Simulation summary

Crystal, System, Theory, Remark, Isotropic ²⁹Si hyperfine parameter A_iso [MHz], ²⁹Si anisotropic hyperfine parameter b (with A∥ = a + 2b) [MHz]
α-quartz silicon(IV) oxide, "Os_Si, charge -1, spin 3/2, about C2 symmetry, nucleus: Si with 4 O at 1.60 to 1.63 Å, 3.01 Å from the atom with the most spin, mean of 2 alike", DD-PBE0 on HSE06 geometries, the isotropic part lacks core polarization, -2.79, -0.76